First-principles data

SnSi2 [I4/mmm] by PBE (remark: doubtful: it includes the strain energy of another functional's geometry) => total energy with respect to the P-3m1 structure 197.4 meV/atom
Zn6WTeN8 [Pm], [001] axis strained by +2.4%, remaining dimensions unchanged by PBEsol => strain-induced change in total energy 5.140 meV/atom, uniaxial stress (+ tensile, − compressive) 5.711 GPa
Cu2SnP2Cl2 [Fmm2] by PBE+D3(BJ) => longest P bond length in the first coordination shell 2.245 angstrom
HfTi5N6 [P-1], +2.4% biaxial strain in the (100) plane by r2SCAN => a 3.109 angstrom, cell parameter along the b axis 6.214 angstrom, c 6.746 angstrom, crystallographic density D_x 6.765 g/cm3, average nearest-neighbor distance 2.095 angstrom, shortest center-to-vertex distance in the Hf coordination polyhedron 2.162 angstrom
zinc tungstate [P2/c], uniaxial strain ε = -0.75% along [100] by PBEsol => longest Zn bond length in the first coordination shell 2.185 angstrom, average lateral strain 0.246 %
Mn2Co4InAl [R-3m] by WC (remark: doubtful: it includes the strain energy of another functional's geometry) => enthalpy of formation -0.12 eV/atom
rock-salt ScN [Fm-3m], -2.4% uniaxial strain along [110] by LDA => DOS within ~0.2 eV of E_F 0.039 states/eV per atom, strain-induced change in total energy 8.706 meV/atom, uniaxial stress (+ tensile, − compressive) -10.54 GPa
HfTiSi2O8 [I-4m2] by MS2 => enthalpy of formation -3.15 eV/atom